PET-OMAD-S (machine-learned potential) gives spinel MgGa2O4 (Fd-3m) (-2% biaxial strain in the (001) plane) a volume of 10.3 Å^3/atom.

PBE+D3 gives AlNaS2 (I41/amd) a hole conductivity effective mass (directional harmonic mean) of 0.459 mₑ.

SCAN gives TaScSr2O6 (C2/m) an electron effective mass m* of 0.70 mₑ.

DFT-PBEsol predicts that cubic CsGeBr3 (Pm-3m) has a calculated band gap of 0.32 eV.